First-principles data

When adsorbed O$_3$ on clean In$_{0.5}$Ga$_{0.5}$As(110) (intact molecule, surface coverage 0.69 nm^-2) is calculated with HSE06-D3//r²SCAN+rVV10 (remark: the same calculation in r2SCAN+rVV10 missed its lab check; the alloy is an ordered stand-in; at best metastable, as a reacted form is lower in r2SCAN+rVV10), the adsorption energy (negative if bound) is -2.32 eV. We ran ωB97M-V//r²SCAN+rVV10 on SiMe3(OEt) adsorbed on amorphous SiO2 with 2.1 OSiMe3 and 2.1 OH per nm² (intact molecule, surface coverage 0.69 nm^-2) (remark: not checked against measurements; one small patch, and a learned potential made the glass; the surface is metastable, as it has a lower form) and found that its adsorption energy (negative if bound) is -1.10 eV. When CF$_4$ adsorbate on an unpassivated Si$_{0.5}$Ge$_{0.5}$(100) substrate, p(2×2) buckled-dimer reconstruction (intact molecule, surface coverage 0.82 nm^-2) is calculated with HSE06-D3//r²SCAN+rVV10 (remark: the same calculation in r2SCAN+rVV10 missed its lab check; one random arrangement of the alloy), the adsorption energy (negative if bound) is -0.18 eV. When W(CO)$_6$ on amorphous Si$_3$N$_4$ (4.3 NH$_2$ and 4.3 NH per nm²) (intact molecule, surface coverage 0.86 nm^-2) is calculated with rev-vdW-DF2//r²SCAN+rVV10 (remark: not checked against measurements; one small patch, and a learned potential made the glass; the surface is metastable, as it has a lower form; at best metastable, as a reacted form is lower in r2SCAN+rVV10), the adsorption energy (negative if bound) is -0.47 eV. We ran vdW-DF2 on GaEt3 adsorbed on TiN(111), with a full layer of O in the places of the next N (intact molecule, surface coverage 1.08 nm^-2) (remark: not checked against measurements; an idealized termination) and found that its adsorption energy (negative if bound) is -0.74 eV. We ran r²SCAN+rVV10 on SiCl$_2$ adsorbed at the hydroxylated (001) surface of anatase TiO$_2$, with a terminal OH density of 4.7 nm⁻² (intact molecule, surface coverage 0.78 nm^-2) (remark: not checked against measurements; the gap nearly closes, so it's sensitive to the cell and method; the real surface's reconstruction is left out; a bond of the surface opens) and found that its adsorption energy (negative if bound) is -3.36 eV. We ran optB88-vdW//rev-vdW-DF2 on IrF$_6$* on Al-precovered Ir(211), 3.7 Al nm⁻² (1.09 nm² surface supercell) (remark: the same calculation in rev-vdW-DF2 missed its lab check on clean surfaces; the surface itself rearranges; it may split as it lands) and found that its adsorption energy (negative if bound) is -5.89 eV. When CH$_2$CNH* on Si-terminated NiSi$_2$(111) is calculated with rev-vdW-DF2 (remark: this method missed its lab check), the adsorption energy (negative if bound) is -2.02 eV and the formation energy (against CH4(g), NH3(g) and H2(g)) is 2.28 eV. When a CH$_3$CH(CH$_3$)OH surface species on C54-TiSi$_2$(131) with Si and Ti in the outermost layer (axis lengths a < b < c) is calculated with r²SCAN+rVV10//rev-vdW-DF2 (remark: the same calculation in rev-vdW-DF2 missed its lab check), the adsorption energy (negative if bound) is -1.60 eV and the formation energy (against CH4(g), H2O(g) and H2(g)) is 0.78 eV. We ran RPBE-D3//r²SCAN+rVV10 on HCl on GaN(10$\bar{1}$0) with full NH$_2$ coverage of the top Ga atoms and full H coverage of the top N atoms (one per atom) (intact molecule, surface coverage 1.01 nm^-2) (remark: not checked against measurements; at best metastable, as a reacted form is lower in r2SCAN+rVV10) and found that its adsorption energy (negative if bound) is -0.19 eV. We ran vdW-DF2 on SiH$_3$Cl adsorbed on the clean Mo(110) surface (intact molecule, surface coverage 0.89 nm^-2) (remark: the same calculation in r2SCAN+rVV10 missed its lab check; at best metastable, as a reacted form is lower in r2SCAN+rVV10) and found that its adsorption energy (negative if bound) is -1.33 eV. We ran rev-vdW-DF2 on HfCp(NMe2)3 adsorbed on bare θ-TaN(0001), ending in Ta (intact molecule, surface coverage 1.12 nm^-2) (remark: the same calculation in r2SCAN+rVV10 missed its lab check; the surface is metastable, as it has a lower form) and found that its adsorption energy (negative if bound) is -3.16 eV. We ran HSE06-D3//r²SCAN+rVV10 on BuNH2 adsorbed on amorphous HfO2 with 6.7 OH per nm² (intact molecule, surface coverage 0.84 nm^-2) (remark: not checked against measurements; one small patch, and a learned potential made the glass) and found that its adsorption energy (negative if bound) is -1.57 eV. We ran RPBE-D3//r²SCAN+rVV10 on NH$_2$ on amorphous InGaZnO$_4$ with 6.9 OH/nm² (intact molecule, surface coverage 0.86 nm^-2) (remark: not checked against measurements; one small patch, and a learned potential made the glass; the surface is metastable, as it has a lower form; a bond of the surface opens) and found that its adsorption energy (negative if bound) is -0.85 eV. When SiMe3(OMe) adsorbed on bare Ru(0001) (coverage 0.99 per nm², intact) is calculated with RPA@PBEsol//r²SCAN+rVV10 (remark: not checked against measurements), the adsorption energy (negative if bound) is -0.55 eV. When benzotriazole adsorbed on bare Cu2O(111) (coverage 0.81 per nm², intact) is calculated with r²SCAN+rVV10, the adsorption energy (negative if bound) is -1.91 eV. When surface-bound Al(N(CH$_3$)$_2$)(C$_2$H$_5$)$_2$ on Al$_3$Sc (111), Al/Sc-terminated is calculated with r²SCAN+rVV10//rev-vdW-DF2 (remark: the same calculation in rev-vdW-DF2 missed its lab check), the adsorption energy (negative if bound) is -1.97 eV and the formation energy (against Al(s), CH4(g), NH3(g) and H2(g)) is 3.08 eV. When hexafluorobutadiene adsorbed on bare monoclinic ZrO2(-111) (coverage 0.75 per nm², intact) is calculated with ωB97M-V//r²SCAN+rVV10 (remark: not checked against measurements; at best metastable, as a reacted form is lower in r2SCAN+rVV10), the adsorption energy (negative if bound) is -2.04 eV. When SiF$_2$ adsorbed on the Co/Si-terminated CoSi$_2$(110) surface is calculated with rev-vdW-DF2 (remark: this method missed its lab check), the adsorption energy (negative if bound) is -1.94 eV and the formation energy (against HF(g), SiH4(g) and H2(g)) is -3.03 eV. We ran ωB97M-V//r²SCAN+rVV10 on ZrCp(NMe2)3 adsorbed on hydroxylated α-Al2O3(0001), with 15.3 bridging OH per nm² (coverage 0.73 per nm², intact) (remark: not checked against measurements) and found that its adsorption energy (negative if bound) is -1.22 eV. We ran ωB97M-V//r²SCAN+rVV10 on AlCl3 adsorbed on fluorinated bixbyite Y2O3(111) with 3.1 bridging F per nm² (undissociated, 0.52 molecules/nm²) (remark: not checked against measurements; counts from the monomer, though the vapour can be largely dimers) and found that its adsorption energy (negative if bound) is -3.66 eV. When GaMe3 adsorbed on bare MgO(100) (coverage 0.71 per nm², intact) is calculated with rev-vdW-DF2//r²SCAN+rVV10 (remark: not checked against measurements), the adsorption energy (negative if bound) is -1.05 eV. When IF$_5$ adsorbed on the clean Cu(111) surface (intact molecule, surface coverage 1.14 nm^-2) is calculated with r²SCAN+rVV10 (remark: this method missed its lab check; partly dissociated, with a bond stretched by over 18%), the adsorption energy (negative if bound) is -2.78 eV. We ran r²SCAN+rVV10 on GaMe3 adsorbed on bare wurtzite ZnO(10-10) (intact molecule, surface coverage 0.75 nm^-2) (remark: not checked against measurements; partly dissociated, with a bond stretched by over 18%) and found that its adsorption energy (negative if bound) is -1.77 eV.